Calculated properties

W<sub>2</sub>MoReSeS<sub>7</sub>, two-dimensional (2D) nanosheet; MACE-MPA-0 (machine-learned potential); enthalpy of mixing from the two-dimensional end members W<sub>2</sub>MoReS<sub>8</sub> and W<sub>2</sub>MoReSe<sub>8</sub> of the same structure type -3.638 meV atom⁻¹